{"formula": "tetragonal PTeU", "sg": "I4/mmm", "case": "point defect Se(P), 1-in-10 replacement", "xc": "DFT-PBEsol", "density of electronic states g(E) within roughly 0.4 eV on either side of the Fermi level [states/eV per atom]": 2.030, "spin polarisation in the vicinity of the Fermi level [%]": 66.81, "net μ_spin per cell [μB]": 16.11, "maximum site-projected spin moment [μB]": 1.473}
{"formula": "Rh3Zn", "sg": "I4/mmm", "case": "neutral Zn-on-Rh antisite (site 1 of 2), 32-atom cell", "xc": "r²SCAN+D3(BJ)-ATM", "density of electronic states g(E) within roughly 0.4 eV on either side of the Fermi level [states/eV per atom]": 0.845}
{"formula": "cubic IrMgNbNi", "sg": "F-43m", "case": "point defect Ru(Ir), 1-in-8 replacement", "xc": "DFT-r2SCAN", "density of electronic states g(E) within roughly 0.4 eV on either side of the Fermi level [states/eV per atom]": 0.805}
{"formula": "monoclinic AsCu3S2Se2", "sg": "C2", "case": "point defect P(As), 1-in-4 replacement", "xc": "vdW-DF2", "density of electronic states g(E) within roughly 0.4 eV on either side of the Fermi level [states/eV per atom]": 0.534}